Computed values

[r2SCAN-D4//ωB97X-D3(BJ)] gas-phase dissociation SiMe2(NCO) → SiMe(NCO) + CH3 (remark: not checked against measurements): energy required to break the bond at T = 0 K = 2.52 eV
[PW6B95-D3(BJ)//ωB97X-D3(BJ)] gas-phase ligand exchange Ni(CH2CHCH2)Cp + AlI3 → NiCpI + Al(CH2CHCH2)I2 (remark: not checked against measurements; spin-contaminated): ΔH_TS (298 K, singlet, step 1 of 2, vs. separated reactants) = -35.7 kJ mol⁻¹